We ran r²SCAN on YCu$_3$Au$_2$ (P6/mmm) and found that its field gradient Vzz (Y) is 12.5 ×10²¹ V/m², its field gradient's asymmetry (Y) is 0.00, its field gradient Vzz (Cu) is 5.53 ×10²¹ V/m², its field gradient's asymmetry (Cu) is 0.22, its quadrupole coupling size (Cu) is 29.4 MHz and its highest NQR line (Cu) is 14.8 MHz. We ran r²SCAN on Sr8MgAu2 (C2/m) and found that its field gradient Vzz (Mg) is -1.00 ×10²¹ V/m², its field gradient's asymmetry (Mg) is 0.48, its quadrupole coupling size (Mg) is 4.80 MHz and its highest NQR line (Mg) is 1.38 MHz.